formula  functional  remark  activation enthalpy of diffusion in the [1-100] direction, including any defect formation enthalpy [eV]  activation enthalpy of diffusion in the [11-2-2] direction, including any defect formation enthalpy [eV]  change in diffusion activation energy from bulk to boundary (direction of lowest activation energy) [eV]  Q_gb − Q_v + E_seg (minimum over directions, E_seg < 0 for segregation) [eV]
diffusion of Ta along the (11-23)[1-100] symmetric tilt GB in hcp Ru  RPBE  the same calculation in r2SCAN missed its lab check; may depend on the cell's width  3.04  3.04  -1.71  -2.51